Simulation summary

When Na2PdPtIn (Cc) is calculated with RPBE (remark: +1.93 eV on another face), the ΔE_O* − ΔE_CO* from RPBE is 2.28 eV.
We ran RPBE on MgNi<sub>4</sub>Zn<sub>5</sub>Ge<sub>2</sub> (#74) (remark: +1.10 eV on another face) and found that its ΔE_O* − ΔE_CO* from RPBE is 0.75 eV.
When Ca<sub>2</sub>Ag<sub>17</sub> (#166) is calculated with RPBE (remark: −0.58 eV and +0.45 eV on other faces), the ΔE_O* − ΔE_CO* from RPBE is 0.80 eV.